Simulation summary

According to DFT (PBEsol), B2NP (I-42d) has a conduction-band effective mass of 0.33 m0.
At the DFT (PBE) level, griceite (lithium fluoride) (+0.5% biaxial strain in the (111) plane) shows a conduction-band effective mass of 0.84 m0.
According to revTPSS, Fe4Nb4Sb3As (P-43m) has a conduction-band effective mass of 0.28 m0.
At the DFT-LDA level, cubic cadmium(II) fluoride (at 12 GPa) shows a conduction-band effective mass of 0.37 m0. Measurements on CdF2 (Fm-3m) at ambient pressure find an electron mass of 0.4 m_e.
According to r2SCAN+rVV10, LiBGeO4 (I-4) (+1.6% biaxial strain in the (001) plane, other dimensions held) has a conduction-band effective mass of 0.58 m0.
According to DFT (PBE), beta-silicon carbide has a conduction-band effective mass of 0.29 m0. Measurements on it find an electron mass of 0.31 m_e (zincblende).
At the GLLB-SC level, CaF2 (calcium fluoride) (Fm-3m) (+2% biaxial strain in the (111) plane) shows a conduction-band effective mass of 0.62 m0.
At the DFT (PBE) level, LuCsS2 (R-3m) shows a conduction-band effective mass of 0.46 m0.